DFT results

Calculations on interstitial hydrogen near the interface between amorphous HfO2 and monolayer WSe2 (within amorphous HfO2, 5.3 Å off interface 1, attached to 1 O in charge state q = +1, to 3 Hf in charge state q = -1) with r2SCAN+rVV10 (remark: one site in one model; one charge is only metastable; its depth differs with its charge; the same calculation in HSE06 missed its lab check) yield a CTL (+1/0) referenced to the VBM of single-layer WSe2 of 2.80 eV.